When rock salt barium telluride (Fm$\bar{3}$m) is calculated with r2SCAN+rVV10, the bulk modulus is 32 GPa. In experiments on it, the bulk modulus is 29.4 GPa (high-pressure x-ray diffraction). When D019 Fe$_{3}$Ge is calculated with DFT (r2SCAN), the bulk modulus is 141 GPa. We ran r2SCAN+rVV10 on Zn4SeS3 (P-43m) and found that its bulk modulus is 78 GPa. We ran DFT (r2SCAN) on orthorhombic MoCoB (Pnma) and found that its bulk modulus is 329 GPa.